Within DFT-r2SCAN, a Zn vacancy near the interface of amorphous Al2O3 on ZnO(11-20) (ZnO side of interface 1, d = 2.3 Å) (remark: one site in one model; a metastable level in HSE06; the same calculation in HSE06 missed its lab check) is found to have a thermodynamic charge transition level ε(+1/0) referenced to the ZnO valence band maximum of 0.06 eV and a thermodynamic charge transition level ε(0/-1) referenced to the ZnO valence band maximum of 0.24 eV.